bare W(110), MoOF4 adsorbed on a full inhibitor layer of butanethiol (bound by BuSH → C4H9S* + ½ H2; 6.1 per nm²), 1.48 nm² cell, gas at 10 Pa / transition-state theory on rev-vdW-DF2//r2SCAN+rVV10 (remark: not checked against measurements; the adsorbed precursor is ionized, so this holds only at about one per cell; with estimated vibrations) / log10 of the equilibrium site occupancy (fraction of sites) by the intact molecule at 400 °C, neglecting reactions: -5.0
a-HfO2 with an OH site density of 6.7 sites/nm², reaction ZnEt2 → ZnEt* + Et* (ZnEt2 = diethylzinc), 1.19 nm² surface unit cell, gas-phase pressure of 10 Pa / transition-state theory on rev-vdW-DF2//r2SCAN+rVV10 (remark: this method missed its lab check on sticking probabilities; one patch of a glass that a learned potential made; the product can fall back, so it assumes a further step that takes 1 s; with estimated vibrations) / log10 of the net rate per site in s⁻¹ at 150 °C, ignoring competing reactions: -10.4 / log10 of the net rate per site in s⁻¹ at 250 °C, ignoring competing reactions: -11.1 / log10 of the net rate per site in s⁻¹ at 350 °C, ignoring competing reactions: -11.7 / log10 of the net rate per site in s⁻¹ at 450 °C, ignoring competing reactions: -12.0
clean (111) facet of Cu, reaction Ru(PhEt)(Et-chd) → Ru(Et-chd)* + PhEt* (Ru(PhEt)(Et-chd) = (1-ethyl-1,4-cyclohexadiene)(ethylbenzene)ruthenium) at a full inhibitor layer of acetylacetone (enol) (bound by Hacac → C5H7O2* + ½ H2; 2.7 per nm²), less one molecule per cell,, cell footprint 1.48 nm² / optB88-vdW//r2SCAN+rVV10 (remark: not checked against measurements; from a constrained structure, not a true saddle; the inhibitors move aside, over an unknown barrier) / TS energy relative to separated reactants: -0.98 eV / activation barrier relative to the adsorbed state: 0.40 eV / ΔETS, inhibited minus uninhibited surface, each at its best site: -0.65 eV
clean (0001) facet of Ru, H2 adsorbed on a full inhibitor layer of (diethylamino)trimethylsilane (bound by SiMe3(NEt2) → SiC7H18N* + ½ H2; 1.9 per nm²), 1.57 nm² surface unit cell, gas-phase pressure of 10 Pa / transition-state theory on optB88-vdW//r2SCAN+rVV10 (remark: r2SCAN+rVV10 missed its lab check on layers' densities and losses; includes a rearrangement of the surface; the adsorbed molecule has a nearly broken bond) / log10 of the equilibrium site occupancy (fraction of sites) by the intact molecule at 250 °C, neglecting reactions: -10.1
hydroxylated h-La2O3(0001) with 10.0 OH nm⁻², reaction O-H* + Ru(EtCp)2 → O-Ru(EtCp)* + EtCpH (Ru(EtCp)2 = bis(ethylcyclopentadienyl)ruthenium) at a full inhibitor layer of aniline (bound by aniline + OH* → C6H6N* + H2O; 3.3 per nm²), cell footprint 1.20 nm² / ωB97M-V//r2SCAN+rVV10 (remark: not checked against measurements; from a constrained structure, not a true saddle; the slab has a lower form; the surface has many forms, and lower ones may exist) / TS energy relative to separated reactants: 5.45 eV / activation barrier relative to the adsorbed state: 6.37 eV / ΔETS, inhibited minus uninhibited surface, each at its best site: 3.64 eV
a-SiO2 with an OH site density of 4.1 sites/nm², triisobutylaluminium adsorbed on a full inhibitor layer of (dimethylamino)trimethylsilane (bound by SiMe3(NMe2) + H* → SiC3H9* + C2H7N; 2.8 per nm²), cell footprint 1.45 nm² / r2SCAN+rVV10 (remark: one patch of a glass that a learned potential made; the slab has a lower form) / closest Al···H contact, Al of the molecule to H of an inhibitor: 2.33 angstrom / h(Al) of the precursor above the uppermost heavy atom of the unperturbed layer: 1.7 angstrom / adsorbate net charge from Bader analysis: 0.01 e
Si0.5Ge0.5(100) with OH on each dimer's Si and H on its Ge, on alternate sides of the row, reaction O-H* + Ru(EtCp)2 → O-Ru(EtCp)* + EtCpH (Ru(EtCp)2 = bis(ethylcyclopentadienyl)ruthenium), cell footprint 1.22 nm² / HSE06-D3(BJ)//r2SCAN+rVV10 (remark: r2SCAN+rVV10 missed its lab check on barriers; one random arrangement of the alloy) / activation barrier relative to the adsorbed state: 2.27 eV / TS energy relative to separated reactants: 1.19 eV
a-Al2O3 with an OH site density of 7.2 sites/nm², reaction O-H* + InMe3 → O-InMe2* + CH4 (InMe3 = trimethylindium) at a full inhibitor layer of (dimethylamino)trimethylsilane (bound by SiMe3(NMe2) + H* → SiC3H9* + C2H7N; 2.7 per nm²), cell footprint 1.11 nm² / optB88-vdW//r2SCAN+rVV10 (remark: not checked against measurements; from a constrained structure, not a true saddle; one patch of a glass that a learned potential made; the slab has a lower form) / TS energy relative to separated reactants: 0.32 eV / activation barrier relative to the adsorbed state: 1.15 eV / ΔETS, inhibited minus uninhibited surface, each at its best site: 1.20 eV
O-precovered Mo(110) (θ = 0.5 ML, threefold hollows, 2×1 structure), reaction [C4H9S]* + MoO2Cl2 → Cl* + [C4H9S]MoO2Cl at a full inhibitor layer of butanethiol (bound by BuSH → C4H9S* + ½ H2; 5.0 per nm²), cell footprint 1.82 nm² / rev-vdW-DF2//r2SCAN+rVV10 (remark: not checked against measurements; from a constrained structure, not a true saddle; the top may be a constrained point on the way into the layer) / TS energy relative to separated reactants: 0.94 eV
clean TiN(100), MoO2Cl2 adsorbed on a full inhibitor layer of 1,2-ethanedithiol (bound by ethanedithiol → C2H5S2* + ½ H2; 3.4 per nm²), cell footprint 1.78 nm² / optB88-vdW//r2SCAN+rVV10 (remark: not checked against measurements; the inhibitors move aside, over an unknown barrier; the reference layer relaxed to a lower form) / energy of molecular adsorption, with negative values meaning bound: -1.96 eV
amorphous MoO3 with 4.1 OH per nm² (a model of molybdenum's native oxide), carrying the product of O-H* + MoF6 → O-MoF5* + HF, reaction MoF5* + H2 → MoHF4* + HF, 1.46 nm² cell, gas at 10 Pa / transition-state theory on optB88-vdW//r2SCAN+rVV10 (remark: not checked against measurements; from a constrained structure, not a true saddle; one patch of a glass that a learned potential made; the precursor's own reaction is doubtful; with estimated vibrations) / log10 of the net rate per site in s⁻¹ at 150 °C, ignoring competing reactions: -14.6 / log10 of the net rate per site in s⁻¹ at 250 °C, ignoring competing reactions: -11.1 / log10 of the net rate per site in s⁻¹ at 350 °C, ignoring competing reactions: -8.6 / log10 of the net rate per site in s⁻¹ at 450 °C, ignoring competing reactions: -6.9
amorphous WO3 with 4.1 OH per nm² (a model of tungsten's native oxide), H2O adsorbed on a full inhibitor layer of ethanol (bound by EtOH + OH* → C2H5O* + H2O; 3.4 per nm²), 1.46 nm² cell / rev-vdW-DF2//r2SCAN+rVV10 (remark: r2SCAN+rVV10 missed its lab check on layers' densities and losses; one patch of a glass that a learned potential made) / energy of molecular adsorption, with negative values meaning bound: -0.51 eV
H/Ge(100)-(2×1) at one H per dimer atom, reaction Ge-H* + aniline → Ge-NHPh* + H2, 1.28 nm² surface unit cell, gas-phase pressure of 10 Pa / transition-state theory on rev-vdW-DF2//r2SCAN+rVV10 (remark: this method missed its lab check on sticking probabilities; a lower path may exist; with estimated vibrations) / log10 of the net rate per site in s⁻¹ at 150 °C, ignoring competing reactions: -18.9 / log10 of the net rate per site in s⁻¹ at 250 °C, ignoring competing reactions: -15.4 / log10 of the net rate per site in s⁻¹ at 350 °C, ignoring competing reactions: -13.0 / log10 of the net rate per site in s⁻¹ at 450 °C, ignoring competing reactions: -11.3
bare cubic-phase TaN(100) with a distortion, reaction EtOH → OEt* + H* (by O-H scission, with the H going to the surface's N; EtOH = ethanol), cell footprint 1.54 nm² / rev-vdW-DF2//r2SCAN+rVV10 (remark: r2SCAN+rVV10 missed its lab check on barriers; a structure isn't fully relaxed; its electronic state is in doubt; the ideal slab's distortion is peculiar to this cell) / activation barrier relative to the adsorbed state: 0.29 eV / TS energy relative to separated reactants: -0.80 eV
OH-terminated wurtzite ZnO(0001) with a bridging hydroxyl density of 5.6 nm⁻², reaction Ru(EtCp)2 → Ru(EtCp)* + EtCp* (Ru(EtCp)2 = bis(ethylcyclopentadienyl)ruthenium), cell footprint 1.08 nm² / r2SCAN+rVV10 (remark: the polar slab has an unscreened field) / interatomic distance across the newly formed Ru–O bond in the relaxed product: 2.09 angstrom / interatomic distance across the newly formed C–Zn bond in the relaxed product: 2.26 angstrom
clean (111) facet of Pt, reaction C2H3O2* → CH3* + CO2 at a full inhibitor layer of acetic acid (bound by AcOH → C2H3O2* + ½ H2; 7.2 per nm²), cell footprint 1.67 nm² / transition-state theory on rev-vdW-DF2//r2SCAN+rVV10 (remark: r2SCAN+rVV10 missed its lab check on layers' densities and losses; a higher saddle may lie on the way) / Arrhenius activation energy of the forward reaction at 250 °C: 2.37 eV / log10 of the forward reaction rate constant in s⁻¹, T = 250 °C: -9.4 / log10(k_rev/s⁻¹) at 250 °C: -10.0
clean (111) facet of Rh, reaction [C5H14NSi]* + HfCl4 → Cl* + [C5H14NSi]HfCl3* at a full inhibitor layer of (dimethylamino)trimethylsilane (bound by SiMe3(NMe2) → SiC5H14N* + ½ H2; 2.0 per nm²), 0.99 nm² surface unit cell, gas-phase pressure of 10 Pa / transition-state theory on optB88-vdW//r2SCAN+rVV10 (remark: not checked against measurements; its electronic state is in doubt; r2SCAN+rVV10's magnetism here may be an artefact; the product can fall back, so it assumes a further step that takes 1 s; with estimated vibrations) / log10 of the net rate per site in s⁻¹ at 150 °C, ignoring competing reactions: -13.8 / log10 of the net rate per site in s⁻¹ at 250 °C, ignoring competing reactions: -13.6 / log10 of the net rate per site in s⁻¹ at 350 °C, ignoring competing reactions: -13.5
amorphous InGaZnO4 with 6.9 OH per nm², reaction Mo(PhEt)2 → MoC8H10(H)* + C8H10* (addition of the surface's O-H to its PhEt ligand and its Mo, with what it took from the surface in brackets, in which further bonds part too; Mo(PhEt)2 = bis(ethylbenzene)molybdenum), 1.16 nm² cell / HSE06-D3(BJ)//r2SCAN+rVV10 (remark: not checked against measurements; one patch of a glass that a learned potential made; the slab has a lower form) / annealed-surface reaction energy, separated reactants to adsorbed products: -0.73 eV
wurtzite CoO(0001) with 5.7 bridging OH per nm² (a model of cobalt's native oxide), reaction O-H* + Ru(EtCp)2 → O-Ru(EtCp)* + EtCpH (Ru(EtCp)2 = bis(ethylcyclopentadienyl)ruthenium) at a full inhibitor layer of 3-hexyne (bound by hexyne + H* → C6H11*; 2.8 per nm²), 1.40 nm² cell, gas at 10 Pa / transition-state theory on optB88-vdW//r2SCAN+rVV10 (remark: not checked against measurements; from a constrained structure, not a true saddle; the final products' energy is unknown; this method nearly closes the oxide's gap; with estimated vibrations) / log10 of the net rate per site in s⁻¹ at 150 °C, ignoring competing reactions: -72.6 / log10 of the net rate per site in s⁻¹ at 250 °C, ignoring competing reactions: -58.9 / log10 of the net rate per site in s⁻¹ at 350 °C, ignoring competing reactions: -49.6
fully H-terminated Si0.5Ge0.5(100)-(2×1), every dimer atom bearing one H, relative to amorphous SiO2 carrying 4.1 OH per nm², initial uptake of (tert-butyl)phosphine with no inhibitor, precursor partial pressure 10 Pa / transition-state theory on ωB97M-V//r2SCAN+rVV10 (no better than guessing on published processes) (remark: r2SCAN+rVV10 missed its lab check on sticking probabilities; first steps on ideal surfaces, not a film's selectivity; one patch of a glass that a learned potential made; the limits are for a further step that takes 1 s or no time; the slab has a lower form; this approach missed its lab check on selectivity; uptake on SiO2 may be too low) / lower-bound Δlog₁₀(uptake rate) at 400 °C (H-terminated SiGe minus SiO2): 6.2 / lower-bound Δlog₁₀(uptake rate) at 500 °C (H-terminated SiGe minus SiO2): 3.9 / lower-bound Δlog₁₀(uptake rate) at 600 °C (H-terminated SiGe minus SiO2): 2.1 / upper limit of log10 uptake-rate selectivity for H-terminated SiGe over SiO2 at 400 °C: 12.0 / upper limit of log10 uptake-rate selectivity for H-terminated SiGe over SiO2 at 500 °C: 10.6 / upper limit of log10 uptake-rate selectivity for H-terminated SiGe over SiO2 at 600 °C: 9.5
Co(0001) at full monolayer H* coverage on fcc sites, MoCl5 adsorbed, cell footprint 0.84 nm² / r2SCAN+rVV10 (remark: a structure isn't fully relaxed; the adsorbed molecule has a nearly broken bond) / shortest adsorbate–surface Cl–Co distance (Cl of the adsorbate, Co of the surface): 2.46 angstrom / Δd_max(Mo–Cl)/d0 upon adsorption: 21 % / adsorbate net charge from Bader analysis: -0.62 e
β-Si3N4(0001) with 6.0 Si-H and 6.0 NH per nm², reaction N-H* + Ru(dmbd)(CO)3 → N-Ru(CO)3(dmbd·H)* (Ru(dmbd)(CO)3 = tricarbonyl(2,3-dimethylbutadiene)ruthenium), 1.50 nm² cell / ωB97M-V//r2SCAN+rVV10 (remark: not checked against measurements) / annealed-surface reaction energy, separated reactants to adsorbed products: 0.38 eV